## MoOCl4 adsorbed on Mo(110) precovered with 10.7 CO per nm², 1.12 nm² cell
rev-vdW-DF2 results
remark: a pose with a barely broken bond is lower; an adsorbed state may be short-lived; it may split as it lands
Mo-Cl bond length within the adsorbate: 2.30 Å
Mo-O bond length within the adsorbate: 1.66 Å